{"compound": "(112̄0)-oriented hexagonal BaPd surface", "space_group": "P6₃/mmc, no. 194", "method": "PBE", "surface energy σ [J/m²]": 0.55}
{"compound": "(111)-oriented orthorhombic thorium digermanide surface", "space_group": "Cmcm, no. 63", "method": "r2SCAN", "surface energy σ [J/m²]": 0.94}
{"compound": "(001)-oriented tetragonal CaPt₂Ge₂ surface", "space_group": "P4/nmm, no. 129", "method": "r2SCAN+rVV10", "surface energy σ [J/m²]": 1.37}
{"compound": "(001)-oriented tetragonal La₃Rh₄Ge₄ surface", "space_group": "I4/mmm, no. 139", "method": "r2SCAN", "surface energy σ [J/m²]": 0.43}
{"compound": "(0001)-oriented hexagonal BaCeN₂ surface", "space_group": "P6₃/mmc, no. 194", "method": "r2SCAN+rVV10", "remark": "may be polar", "surface energy σ [J/m²]": 2.19}
{"compound": "(0001)-oriented trigonal K₃Bi₄Te₈ surface", "space_group": "P3̄m1, no. 164", "method": "r2SCAN", "surface energy σ [J/m²]": 0.10}
{"compound": "(0001)-oriented trigonal LiNb₂CS₂ surface", "space_group": "P3̄m1, no. 164", "system": "another cut of the same face", "method": "r2SCAN", "surface energy σ [J/m²]": 1.08}
{"compound": "(101̄0)-oriented trigonal HgAs₂O₆ surface", "space_group": "P3̄1m, no. 162", "method": "r2SCAN+rVV10", "surface energy σ [J/m²]": 1.01}
{"compound": "LaNiAl", "space_group": "P-62m", "system": "(21-30) surface, no spin", "method": "r2SCAN", "surface energy σ [J/m²]": 1.17}
{"compound": "FeSbS", "space_group": "P21/c", "system": "(010) surface, no spin", "method": "r2SCAN+rVV10", "surface energy σ [J/m²]": 1.29}
{"compound": "(0001)-oriented trigonal PaO₂F surface", "space_group": "P3̄m1, no. 164", "method": "PBE", "surface energy σ [J/m²]": 0.40}
{"compound": "antiperovskite La3InO", "space_group": "Pm-3m", "system": "(221) surface", "method": "r2SCAN+rVV10", "surface energy σ [J/m²]": 1.22}
{"compound": "(001)-oriented tetragonal CsPt₅GaSb₂ surface", "space_group": "P4/mmm, no. 123", "system": "another cut of the same face", "method": "r2SCAN+rVV10", "surface energy σ [J/m²]": 0.70}
{"compound": "(0001)-oriented hexagonal LaCu₂ surface", "space_group": "P6/mmm, no. 191", "method": "r2SCAN", "surface energy σ [J/m²]": 1.14}
{"compound": "(111)-oriented tetragonal CsAu₄InS₄ surface", "space_group": "P4₂/nmc, no. 137", "method": "r2SCAN+rVV10", "remark": "perhaps lowered by a distortion", "surface energy σ [J/m²]": 0.49}
{"compound": "(101)-oriented orthorhombic BaPtCd surface", "space_group": "Pnma, no. 62", "method": "r2SCAN", "surface energy σ [J/m²]": 0.55}